Calculated properties

amorphous InGaZnO4 of low density (4.75 g/cm³), 11 non-hydroxyl O atoms (those within 4 Å of the defect) at interstitial H (charge +1; as a hydroxyl; nearest metals Ga at 2.5 Å, Ga at 2.5 Å, Zn at 2.6 Å, In at 2.9 Å and In at 3.2 Å) | r²SCAN (remark: not checked against measurements; a learned potential made the glass; the structure isn't a minimum in HSE06; without the cell's charged background, about 0.2 eV higher per unit of positive charge) | initial-state ⟨EB(defect) − EB(no defect)⟩ for the O 1s level of the same atoms: 0.21 eV